* IGZO [P2/m], complex formed by W on the In site and a Zn vacancy defect, Ga and Zn ordered in rows, charge +2, spin 1/2, on the In site with 6 O at a mean 2.19 Å, about C1 symmetry, nucleus: In with 6 O at 2.13 to 2.29 Å, 3.27 Å from the atom with the most spin: r2SCAN on HSE06 geometries (remark: not fully relaxed; the isotropic part lacks core polarization) isotropic part of the ¹¹⁵In hyperfine interaction -11.8 MHz, anisotropic ¹¹⁵In hyperfine interaction constant b (A∥ = a + 2b) -0.26 MHz
* m-zirconia, As on the O site, lowest-energy structure taken separately for each charge: DFT-r2SCAN (remark: not checked against measurements) minimum eigenvalue of the elastic dipole tensor P(q = -1), electron chemical potential at the VBM (positive for a defect that expands the host) -1.6 eV, intermediate principal double-force moment of the defect (elastic dipole, positive = expansive), charge -1, Fermi level at the top of the valence band 12.4 eV, largest principal elastic dipole component, q = -1, Fermi level referenced to and set at the VBM (positive sign for lattice dilation) 28.0 eV
* amorphous SiO2 with 4.1 OH per nm², reaction O-[C3H9Si]* + Ru(EtCp)2 → O-Ru(EtCp)* + [C3H9Si]EtCp (Ru(EtCp)2 = bis(ethylcyclopentadienyl)ruthenium) at a full inhibitor layer of (dimethylamino)trimethylsilane (bound by SiMe3(NMe2) + H* → SiC3H9* + C2H7N; 2.8 per nm²), less one molecule per cell,, 1.45 nm² cell, gas at 10 Pa: transition-state theory on r2SCAN+rVV10 (remark: not checked against measurements; a higher saddle may lie on the way; from a constrained structure, not a true saddle; one patch of a glass that a learned potential made; the slab has a lower form; with estimated vibrations) log10 of the first-order pre-exponential factor for reaction of the adsorbed species in s⁻¹ at 250 °C 11.1, common logarithm of the forward reaction rate coefficient (per second, from the adsorbed state) at 250 °C -26.5
* the gas-phase abstraction NbCl5 + CH3 → NbCl4 + CH3Cl: transition-state theory with Eckart tunneling on r2SCAN-D4//ωB97X-D3(BJ) (remark: not checked against measurements) log₁₀[k∞(100 °C)/(cm³ molec⁻¹ s⁻¹)] -13.5, log₁₀[k∞(200 °C)/(cm³ molec⁻¹ s⁻¹)] -13.2, log₁₀[k∞(300 °C)/(cm³ molec⁻¹ s⁻¹)] -13.0, log₁₀[k∞(400 °C)/(cm³ molec⁻¹ s⁻¹)] -12.9
* gaseous Ga(vinyl), name: vinylgallium: ωB97M-V without VV10//ωB97X-D3(BJ) (remark: not checked against measurements) static isotropic electronic polarizability α_iso 9.38 Å3
* Si (001) (2×1 phase, H-capped elsewhere), band of the antisymmetric B-H stretch of BH2 bonded to two Si (one mode per cell) at the reacting site after the step B2H6(g) → BH3* + BH3(g) (at the two atoms of one dimer (bare Si and bare Si)), 2.4 nm² surface cell: rev-vdW-DF2 (remark: not checked against measurements; the product may have lower forms) absolute IR intensity A per cell (E-field perpendicular to the surface) 0.0 km/mol
* indium gallium oxide (amorphous, 2 In per 1 Ga), In atom (bonded to 5 O and 1 H; to 6 O without the defect; 1.94 Å from the defect) at an O vacancy holding one H (charge +1; as H on metal; the missing O was bonded to 3 In and 1 Ga; nearest metals In at 2.1 Å, Ga at 2.1 Å, In at 2.4 Å, In at 2.6 Å and In at 3.3 Å): DFT-r2SCAN (remark: not checked against measurements; a learned potential made the glass; without the cell's charged background, about 0.2 eV higher per unit of positive charge; with the core hole its sign may differ) In 1s binding energy shift in the initial-state approximation, relative to the In mean in the pristine film 0.20 eV, In 1s binding energy shift in the initial-state approximation, relative to the same atom without the defect 0.46 eV
* gas-phase dissociative electron attachment e⁻ + InHMe → InH⁻ + CH3: ωB97M-V//ωB97X-D3(BJ) (remark: not checked against measurements) thermodynamic threshold (T = 0 K) 0.89 eV
* amorphous multicomponent oxide with In, Ga and Zn cations in a mole ratio of 2:1:2, O atom (bonded to 2 In and 1 Zn; 3.43 Å from the defect) at interstitial H (charge -1; as a hydroxyl; nearest metals In at 2.6 Å, In at 2.6 Å, Zn at 2.7 Å, Zn at 2.8 Å and Zn at 3.0 Å): DFT-r2SCAN (remark: such values missed their lab check; a learned potential made the glass; it may ionize in a larger cell; metals trap two of the electrons, and in HSE06 such forms are almost never as stable as charge +1; includes a lasting rearrangement of the glass) ¹⁷O C_Q 5.49 MHz, quadrupolar asymmetry parameter ηQ 0.12
* Se adatom (on S face) on free-standing Janus 2H-WSSe monolayer: rev-vdW-DF2 favoured charge state q for EF in the middle of the gap 0.00 e
* CH3C(CH2)N* dissociation into CH3CN* and CH2* on Cu(111): r2SCAN+rVV10//rev-vdW-DF2 (remark: the same calculation in rev-vdW-DF2 missed its lab check) ETS − EIS, with the adsorbed reactant as initial state 1.38 eV
* silver [Fm-3m], substitutional Cd atom: RPBE (remark: the same calculation in PBEsol missed its lab check) relaxation volume ΔV_rel 2.9 Å3, formation energy sensitivity to equibiaxial tensile strain in the (111) plane, ∂E_form/∂ε -16 meV/%, formation energy change per unit tensile strain under [100] uniaxial stress -2 meV/%
* amorphous In-Ga-Zn oxide (In:Ga:Zn = 1:1:2), O atom (bonded to 2 In and 1 Ga; 2.84 Å from the defect) at an O vacancy holding one H (charge +1; as H on metal; the missing O was bonded to 3 In and 1 Zn; nearest metals Zn at 1.9 Å, In at 2.2 Å, In at 2.3 Å, In at 2.7 Å and Zn at 3.6 Å): DFT-r2SCAN (remark: such values missed their lab check; a learned potential made the glass; includes a lasting rearrangement of the glass) ¹⁷O C_Q 5.34 MHz, quadrupolar asymmetry parameter ηQ 0.54
* gas-phase ion-pair formation e⁻ + Mg(NMe2)(OH) → Mg(OH)⁺ + NMe2⁻ + e⁻: r2SCAN-D4//ωB97X-D3(BJ) (remark: not checked against measurements) thermodynamic threshold (T = 0 K) 9.62 eV
* (Si2Ga)≡N• dangling bond near the Si3N4/polar GaN interfaces, 1.3 Å into the amorphous Si3N4 from interface 1, the Ga face, (0001), of GaN against Si3N4, total charge 0, reaction: N-H + H′2 → N-H′ + HH′: RPBE (remark: one path at one site in one model; an end point may not be fully relaxed; more than one step, with one saddle converged; not checked against measurements) transition-state energy relative to the isolated neutral passivated site and gas-phase H2 2.76 eV
* gallium zinc oxide (amorphous, 1 Ga per 5 Zn), Zn atom (bonded to 4 O; 3.36 Å from the defect) at an O vacancy (charge 0; the missing O was bonded to 1 Ga and 2 Zn; nearest metals Ga at 1.6 Å, Zn at 1.6 Å, Zn at 1.7 Å, Zn at 3.2 Å and Ga at 3.3 Å): DFT-r2SCAN (remark: not checked against measurements; a learned potential made the glass; with the core hole its sign may differ) Zn 1s binding energy shift in the initial-state approximation, relative to the Zn mean in the pristine film 0.29 eV, Zn 1s binding energy shift in the initial-state approximation, relative to the same atom without the defect -0.07 eV
* amorphous Ga2O3, Ga atom (bonded to 4 O; to 5 O without the defect; 3.85 Å from the defect) at an O vacancy (charge 0; the missing O was bonded to 3 Ga; nearest metals Ga at 1.5 Å, Ga at 1.6 Å, Ga at 2.5 Å, Ga at 3.3 Å and Ga at 3.3 Å): DFT-r2SCAN (remark: such values missed their lab check; a learned potential made the glass) ⁷¹Ga quadrupolar coupling constant C_Q 22.8 MHz, quadrupolar asymmetry parameter ηQ 0.37
* nitrogen-on-oxygen substitutional defect in amorphous indium-gallium-zinc oxide (In:Ga:Zn molar ratio of 10:1:1), O site, d(O–In) = 2.11, 2.18, 2.20, 2.44 Å in the pristine structure: DFT-HSE06 (remark: a learned potential made the glass; not checked against measurements, and a related check on crystals missed; a single hole may be bound too weakly; one site in one model) effective U of the defect -0.57 eV
* H2O* + I* -> HI* + OH* on Al/Ni-terminated NiAl (110): harmonic transition-state theory on RPBE//rev-vdW-DF2 200 °C forward rate constant per site at unit coverages, log10(k/s⁻¹) 0.5, 300 °C forward rate constant per site at unit coverages, log10(k/s⁻¹) 2.5, 400 °C forward rate constant per site at unit coverages, log10(k/s⁻¹) 3.9, log10 kb (s⁻¹ per site, unit coverages) at 300 °C 9.9
* originally bare rutile-type TiO2(110) slab with 3.5 O nm⁻² removed and 2 F added in place of each, reaction O(surface) + F2(g) → 2 F(surface) + 1/2 O2(g), 1.15 nm² supercell: HSE06//r2SCAN+rVV10 (remark: not checked against measurements; sensitive to the slab's thickness) mean energy of reaction for building up this coverage from zero -4.68 eV
* post-reaction complex of the ligand exchange SiHCl3 + Al(C2H5)3 → SiCl3CH2CH3 + AlH(C2H5)2 in the gas phase, S = 0: r2SCAN-D4//ωB97X-D3(BJ) (remark: not checked against measurements) enthalpy at 298 K with respect to the infinitely separated reactants -55.8 kJ mol⁻¹
* single Se interstitial in the interior of a freestanding, 4% biaxially tensile-strained 2H-WSe2 monolayer: DFT-HSE06 (remark: the same atoms are lower as another defect; such values missed their lab check) E(+1/0) - E_VBM 0.43 eV, E_CBM - E(+1/0) 1.06 eV, ε(+1/0) vs. vacuum -5.16 eV, E(0/-1) - E_VBM 1.58 eV, E_CBM - E(0/-1) -0.09 eV, ε(0/-1) vs. vacuum -4.01 eV
* Ru(0001) (clean surface), reaction Ru(EtCp)2 → C14H17Ru* + H* (by C-H scission; Ru(EtCp)2 = bis(ethylcyclopentadienyl)ruthenium) at a full inhibitor layer of diethyl sulfide (bound by Et2S → C2H5S* + C2H5*; 2.5 per nm²), less one molecule per cell,, lateral cell area 1.57 nm², under 10 Pa of gas: transition-state theory on r2SCAN+rVV10 (remark: not checked against measurements; an unconfirmed saddle; assumes that the H is carried off; the inhibitors move aside, over an unknown barrier; with estimated vibrations) log₁₀ of the net reaction rate per surface site (s⁻¹) at 150 °C, side reactions ignored 4.2, log₁₀ of the net reaction rate per surface site (s⁻¹) at 250 °C, side reactions ignored 4.0, log₁₀ of the net reaction rate per surface site (s⁻¹) at 350 °C, side reactions ignored 3.6
* wurtzite Ga0.75Sc0.25N doped with 2.08% Y on the cation sites, cell and ions relaxed to zero stress, one Ga35Sc12YN48 SQS cell, single ferroelectric domain: DFT-r2SCAN (remark: not checked against measurements) elastic modulus C11 292 GPa, elastic modulus C12 136 GPa, elastic modulus C13 117 GPa, elastic modulus C33 259 GPa, elastic modulus C44 79 GPa